Computed values

According to HSE, Si on N's site in wurtzite AlN (space group P63mc) (charge +2, spin 3/2, about C3v symmetry, nucleus: Al with 4 N at 1.86 to 2.11 Å, 1 Si at 2.42 Å and 3 Al at 2.61 Å, 2.42 Å from the atom with the most spin) has an e²qQ/h of ²⁷Al of 12.5 MHz, an asymmetry parameter of the electric-field-gradient (EFG) tensor of 0.00, a net spin within the atom's Voronoi cell of 0.073 electrons, an atomic s spin population ρs (PAW sphere) of -0.004 electrons, a PAW-sphere p spin population of the atom of 0.013 electrons and a d-projected spin magnetization within the atom's PAW sphere of 0.019 electrons.

At the PBEsol on HSE06 geometries level, a vacancy on the Al sublattice (VAl) in corundum (Al₂O₃) (charge +1, spin 1, about C1 symmetry, nucleus: Al with 6 O at 1.84 to 1.96 Å, 1.91 Å from the atom with the most spin) (remark: the state is in doubt) shows an e²qQ/h of ²⁷Al of 7.03 MHz and a net spin within the atom's Voronoi cell of -0.003 electrons.

According to r2SCAN on HSE06 geometries, a substitutional Al atom paired with a substitutional S atom (AlSi–SSi) in Si (charge 0, spin 1/2, about Cs symmetry, nucleus: Al with 3 Si at 2.41 to 2.42 Å and 1 S at 2.43 Å, part of the defect, 4.07 Å from the atom with the most spin) has an e²qQ/h of ²⁷Al of 17.8 MHz and a net spin within the atom's Voronoi cell of 0.014 electrons.